First-principles data

[DFT-r2SCAN] lithium borofluoride (LiBF4) [I4_1/amd, No. 141]: high-frequency dielectric constant = 1.91
[DFT-r2SCAN] hexagonal magnesium boronitride: high-frequency dielectric constant = 3.84, min. optical phonon freq. = 53 cm^-1, maximum zone-center phonon frequency with LO-TO splitting = 1848 cm^-1, reciprocal effective permittivity for polarons (1/ε∞ − 1/ε0) = 0.146
[DFT-r2SCAN] potassium tetraoxorhenate(VII) (KReO4) [I4_1/a, No. 88]: high-frequency dielectric constant = 2.64, min. optical phonon freq. = 56 cm^-1, maximum zone-center phonon frequency with LO-TO splitting = 998 cm^-1, width of the range with a negative dielectric constant within the 770–1250 cm⁻¹ window = 45 cm^-1
[DFT-r2SCAN] Tl3NaSe4 [P4/mcc, No. 124]: high-frequency dielectric constant = 9.42
[DFT-r2SCAN] NaOH·2H2O [Cm]: high-frequency dielectric constant = 2.22
[DFT-r2SCAN] strontium monoxide (SrO) [P-6m2, No. 187]: high-frequency dielectric constant = 3.63, lowest optical phonon frequency at Γ = 212 cm^-1, maximum zone-center phonon frequency with LO-TO splitting = 489 cm^-1, average frequency of the IR-active modes = 230 cm^-1; vs experimental value: SrO (NaCl type, Fm-3m): electronic permittivity 3.31
[DFT-r2SCAN] Ti16Nd9Li5O48 [Pm, No. 6]: high-frequency dielectric constant = 5.34, lowest optical phonon frequency at Γ = 72 cm^-1, maximum zone-center phonon frequency with LO-TO splitting = 883 cm^-1, average frequency of the IR-active modes = 169 cm^-1
[DFT-r2SCAN] NbCO4 [Cmmm, No. 65]: high-frequency dielectric constant = 3.87
[DFT-r2SCAN] CuBiBaS3 [P2_1/m, No. 11]: high-frequency dielectric constant = 7.51, min. optical phonon freq. = 42 cm^-1, maximum zone-center phonon frequency with LO-TO splitting = 286 cm^-1, ν(Cu) with the other atoms fixed = 102 cm^-1
[DFT-r2SCAN] VO(PO4) [Pnma]: high-frequency dielectric constant = 3.52, lowest optical phonon frequency at Γ = -20 cm^-1, maximum zone-center phonon frequency with LO-TO splitting = 1205 cm^-1
[DFT-HSE06] ordered K1.5Na0.5S2O3 [P-3m1, No. 164]: high-frequency dielectric constant = 2.34, lowest optical phonon frequency at Γ = -55 cm^-1, maximum zone-center phonon frequency with LO-TO splitting = 1195 cm^-1
[DFT-r2SCAN] IrCaRbH6 [P3m1, No. 156]: high-frequency dielectric constant = 3.20, lowest optical phonon frequency at Γ = 80 cm^-1, maximum zone-center phonon frequency with LO-TO splitting = 2063 cm^-1, average frequency of the IR-active modes = 107 cm^-1